{"compound": "CHC(C)NH2* → CHC(C)NH* + H* on Co/Si-terminated CoSi2(110)", "method": "RPBE//rev-vdW-DF2", "remark": "not checked against measurements", "ΔrE for separately adsorbed species [eV]": -0.12}
{"compound": "hydroxylated rutile SnO2 (110) surface with terminal and bridging OH densities of 4.7 and 4.7 nm⁻² respectively", "system": "reaction O-Sn(NMe2)3* + OH → O-Sn(NMe2)2(OH)* + NMe2 (ligand's substitution by a radical; following O-H* + Sn(NMe2)4 → O-Sn(NMe2)3* + HNMe2; the grafted Sn is bonded to one O and one OH of the surface), periodic surface cell, 1.29 nm²", "method": "RPBE//r2SCAN+rVV10", "remark": "not checked against measurements; sensitive to the slab's thickness; the starting surface has a lower form", "reaction energy ΔE, separated reactants → separated products [eV]": -2.01}
{"compound": "amorphous SiOCN containing 11 atomic percent hydrogen (modeled as Si40O40N18C10H14)", "system": "reaction Si-N + H2S → Si-SH + H-N of one molecule with one Si-N bond, one representative 1.81 Å bond, attacked Si coordinated by 2 O and 2 N, leaving N by 3 Si at 106° and 127° to that bond", "method": "rev-vdW-DF2 on r2SCAN+rVV10 geometries", "remark": "the same calculation in r2SCAN+rVV10 missed its lab check on reaction energies; the glass is a bond-switching model", "product-state energy with the free molecule plus empty glass as the zero of energy (negative = more stable) [eV]": 1.27}
{"compound": "Si28B6P4O75 glass (a borophosphosilicate with Si, B and P in the atomic proportions 14:3:2)", "system": "reaction Si-O + HCl → Si-Cl + H-O of one molecule with one Si-O bond, minimum over the sampled bonds of this type", "method": "rev-vdW-DF2 on r2SCAN+rVV10 geometries", "remark": "the same calculation in r2SCAN+rVV10 missed its lab check on reaction energies; the glass is a bond-switching model", "product-state energy with the free molecule plus empty glass as the zero of energy (negative = more stable) [eV]": -0.14}
{"compound": "CCCHCCC* dissociation to CCHCC* and C2* on Al–Ir-terminated IrAl(110) with an adlayer of 15.6 Al atoms nm⁻²", "system": "cell cross-section 1.02 nm^2", "method": "rev-vdW-DF2", "remark": "not checked against measurements; the surface itself rearranges; an adsorbed state may be short-lived", "ΔrE for separately adsorbed species [eV]": 0.49}
{"compound": "glassy As2Se3", "system": "reaction As-As + HF → As-F + H-As of one molecule with one As-As bond, at one 2.57 Å bond picked for a low product, with the attacked As bonded to 2 Se and 1 As, and the leaving As to 2 Se and 1 As at angles of 97° and 98° to the bond", "method": "rev-vdW-DF2 on r2SCAN+rVV10 geometries", "remark": "the same calculation in r2SCAN+rVV10 missed its lab check on reaction energies; a learned potential made the glass", "product-state energy with the free molecule plus empty glass as the zero of energy (negative = more stable) [eV]": 0.00}
{"compound": "CH3OH* → CH3* + OH* on the Rh(211) surface with 1.7 (Cp) nm⁻² preadsorbed", "system": "cell cross-section 1.78 nm^2", "method": "rev-vdW-DF2", "remark": "not checked against measurements; the search may have missed a lower arrangement of the layer", "ΔrE for separately adsorbed species [eV]": -0.93}
{"compound": "the reaction CH3CHCH* → CH2CHCH* + H* on Al/Cu-terminated η2-CuAl(001) (axes b < c < a)", "method": "optB88-vdW//rev-vdW-DF2", "remark": "not checked against measurements", "ΔrE for separately adsorbed species [eV]": -0.14}